Calculated properties

- S62Sb5Si23Te10 glass: r2SCAN+rVV10 (remark: a learned potential made the glass; this method failed its lab check; its conductivities tend to be low) 600 K thermal conductivity by the Allen-Feldman (AF) method 0.176 W/mK
- amorphous Ge28Sb19Se27Te26: r2SCAN+rVV10 (remark: a learned potential made the glass) mean Born effective charge of germanium 2.29 e, mean Born effective charge of antimony 2.69 e, mean Born effective charge of selenium -2.32 e, mean Born effective charge of tellurium -1.98 e